With r2SCAN+U, we obtain for Cu11Mn13O32 (space group R32, No. 155) a net magnetic moment of 0.50 μB/atom.
With DFT (r2SCAN), we obtain for Hf3TaC4 (space group R-3m, No. 166) a net magnetic moment of 0.00 μB/atom.